product complex of the gas-phase abstraction Rh(EtCp)(CO)2 + F → Rh(cyclo[C(CHCH3)CHCHCHCH])(CO)2 + HF, spin-1/2 state | ωB97X-D3(BJ) | S − ΣS(free reactants) at 298 K, 1 bar -96.2 J/(mol K) | Hirshfeld fragment charge (first reactant) 0.24 e | α minus β electron population on the first reactant's atoms 0.99
reactant complex of the gas-phase ligand exchange Mo((CH3)3CN)2Cl2 + AlH3 → MoH((CH3)3CN)2Cl + AlH2Cl, multiplicity: singlet | ωB97X-D3(BJ) | S − ΣS(free reactants) at 298 K, 1 bar -170.9 J/(mol K) | length of the additional Mo-Al bond between the two reactants 2.82 Å | Mayer bond order of the additional Mo–Al bond between the two reactants 0.24 | length of the additional N-Al bond between the two reactants 1.97 Å | Mayer bond order of the additional N–Al bond between the two reactants 0.59 | Hirshfeld fragment charge (first reactant) 0.19 e
intermediate of the gas-phase ligand exchange Pt(acac)2 + SiCl4 → Pt(acac)Cl + SiCl3OC(CH3)(CHC(CH3)(O)), singlet, with both the old and the new bonds; acac: acetylacetonate | ωB97X-D3(BJ) | S − ΣS(free reactants) at 298 K, 1 bar -176.9 J/(mol K) | Hirshfeld fragment charge (first reactant) 0.41 e
product complex of the gas-phase protolysis Mo(CH2CHCH2)Cp(CO)2 + H2O2 → Mo(OOH)Cp(CO)2 + CH3CHCH2, multiplicity: singlet | ωB97X-D3(BJ) | S − ΣS(free reactants) at 298 K, 1 bar -161.0 J/(mol K) | Hirshfeld fragment charge (first reactant) 0.27 e
exit-channel complex of the gas-phase RhCl3 + SiH(CH3)3 → RhHCl2 + SiCl(CH3)3 ligand exchange, singlet spin state | ωB97X-D3(BJ) (remark: a ground state's spin is unsure) | S − ΣS(free reactants) at 298 K, 1 bar -159.4 J/(mol K)
reactant complex of the gas-phase ligand exchange Sc(acac)3 + AlH3 → ScH(acac)2 + AlH2(acac), singlet; acac: acetylacetonate | ωB97X-D3(BJ) | S − ΣS(free reactants) at 298 K, 1 bar -155.2 J/(mol K) | Hirshfeld fragment charge (first reactant) 0.31 e
reactant complex of the gas-phase reaction Mo(N(CH3)2)4 + cyclo[OSiH2OSiH2] → Mo(OSiH2OSiH2N(CH3)2)(N(CH3)2)3, singlet; second reactant: a molecular model of a siloxane ring of two Si; surface modeled: silica | ωB97X-D3(BJ) (ωB97X-V for some structures) | S − ΣS(free reactants) at 298 K, 1 bar -187.2 J/(mol K)
pre-reactive complex for the protonolysis reaction Mo(OH)$_{3}$Cl$_{2}$ + H$_{2}$O → Mo(OH)$_{4}$Cl + HCl in the gas phase, spin-1/2 state | ωB97X-D3(BJ) | S − ΣS(free reactants) at 298 K, 1 bar -137.2 J/(mol K) | Hirshfeld fragment charge (first reactant) -0.17 e | α minus β electron population on the first reactant's atoms 0.99
the reactant complex of the gas-phase oxidative addition W(CO)5 + HF → WHF(CO)5, singlet | ωB97X-D3(BJ) | S − ΣS(free reactants) at 298 K, 1 bar -100.5 J/(mol K) | Hirshfeld fragment charge (first reactant) -0.18 e